DFT results

1. Ru(0001) (clean surface), reaction Hf(NMe2)4 → C8H23HfN4* + H* (by C-H scission; Hf(NMe2)4 = tetrakis(dimethylamido)hafnium) at a full inhibitor layer of octylphosphonic acid (bound by OctPO3H2 → PC8H18O3* + ½ H2; 5.7 per nm²), less one molecule per cell,, surface cell area 1.57 nm²: r2SCAN+rVV10 (remark: not checked against measurements; from a constrained structure, not a true saddle; the reference layer relaxed to a lower form) transition-state energy relative to the separated reactants 5.54 eV, activation energy E_a referenced to the adsorbed state 6.28 eV, transition-state destabilization by the inhibitor (positive if raised), inhibited minus uninhibited surface at their respective best sites 9.12 eV
2. amorphous SiO2 with 4.1 OH per nm², reaction O-[C3H9Si]* + Cu(hfac)2 → O-Cu(hfac)* + [C3H9Si]hfac (Cu(hfac)2 = bis(hexafluoroacetylacetonato)copper) at a full inhibitor layer of (dimethylamino)trimethylsilane (bound by SiMe3(NMe2) + H* → SiC3H9* + C2H7N; 2.8 per nm²), less one molecule per cell,, 1.45 nm² cell: HSE06-D3(BJ)//r2SCAN+rVV10 (remark: not checked against measurements; from a constrained structure, not a true saddle; one patch of a glass that a learned potential made; the slab has a lower form) transition-state energy relative to the separated reactants 1.59 eV, activation energy E_a referenced to the adsorbed state 2.48 eV
3. O-covered TiN(111) (1 ML O in the sites the next N layer would occupy), 1/3 of the O carrying H, reaction Ru(tmm)(CO)3 → Ru(tmm)(CO)2* + CO (Ru(tmm)(CO)3 = tricarbonyl(trimethylenemethane)ruthenium) at a full inhibitor layer of 3-hexyne (bound by hexyne + H* → C6H11*; 3.1 per nm²), surface cell area 1.62 nm²: r2SCAN+rVV10 (remark: not checked against measurements; from a constrained structure, not a true saddle) transition-state energy relative to the separated reactants 5.30 eV, activation energy E_a referenced to the adsorbed state 5.75 eV, transition-state destabilization by the inhibitor (positive if raised), inhibited minus uninhibited surface at their respective best sites 4.21 eV
4. monoclinic ZrO2(-111), hydroxylated (4.5 bridging OH per nm²), reaction O-H* + MoO2(acac)2 → O-MoO2(acac)* + Hacac (MoO2(acac)2 = bis(acetylacetonato)dioxomolybdenum), surface cell area 1.33 nm²: HSE06-D3(BJ)//r2SCAN+rVV10 (remark: r2SCAN+rVV10 missed its lab check on barriers) transition-state energy relative to the separated reactants -1.32 eV
5. Cu(111) (clean surface), reaction Ru(tmm)(CO)3 → Ru(CO)3* + tmm* (Ru(tmm)(CO)3 = tricarbonyl(trimethylenemethane)ruthenium) at a full inhibitor layer of p-toluidine (bound by toluidine → C7H8N* + ½ H2; 4.0 per nm²), surface cell area 1.48 nm²: rev-vdW-DF2//r2SCAN+rVV10 (remark: not checked against measurements; a surface atom is drawn up, over an unknown barrier; from a constrained structure, not a true saddle; its electronic state is in doubt) transition-state energy relative to the separated reactants 3.48 eV, activation energy E_a referenced to the adsorbed state 3.84 eV, transition-state destabilization by the inhibitor (positive if raised), inhibited minus uninhibited surface at their respective best sites 3.49 eV
6. bare W(110), reaction Ta(NMe2)5 → Ta(NMe2)4* + NMe2* (Ta(NMe2)5 = pentakis(dimethylamido)tantalum) at a full inhibitor layer of aniline (bound by aniline → C6H6N* + ½ H2; 2.7 per nm²), less one molecule per cell,, 1.48 nm² cell: r2SCAN+rVV10 (remark: not checked against measurements) transition-state energy relative to the separated reactants 0.79 eV, activation energy E_a referenced to the adsorbed state 1.92 eV, transition-state destabilization by the inhibitor (positive if raised), inhibited minus uninhibited surface at their respective best sites 3.34 eV
7. non-crystalline HfO2 with 6.7 surface OH groups per square nanometer, reaction HfCl4 → HfCl3* + Cl* at a full inhibitor layer of methanethiol (bound by MeSH + OH* → CH3S* + H2O; 3.3 per nm²), surface cell area 1.19 nm²: optB88-vdW//r2SCAN+rVV10 (remark: not checked against measurements; from a constrained structure, not a true saddle; one patch of a glass that a learned potential made; the constraint may raise the top) transition-state energy relative to the separated reactants -0.61 eV, activation energy E_a referenced to the adsorbed state 0.89 eV, transition-state destabilization by the inhibitor (positive if raised), inhibited minus uninhibited surface at their respective best sites 1.39 eV
8. bare TaN(100) (cubic, distorted), reaction Hf(NMe2)4 → C8H23HfN4* + H* (by C-H scission, on the surface's metal atoms; Hf(NMe2)4 = tetrakis(dimethylamido)hafnium) at a full inhibitor layer of bis(dimethylamino)dimethylsilane (bound by SiMe2(NMe2)2 → SiC4H12N* + C2H6N*; 1.3 per nm²), surface cell area 1.54 nm²: optB88-vdW//r2SCAN+rVV10 (remark: not checked against measurements; its electronic state is in doubt; the ideal slab's distortion is peculiar to this cell) transition-state energy relative to the separated reactants 0.31 eV, activation energy E_a referenced to the adsorbed state 1.35 eV, transition-state destabilization by the inhibitor (positive if raised), inhibited minus uninhibited surface at their respective best sites 3.27 eV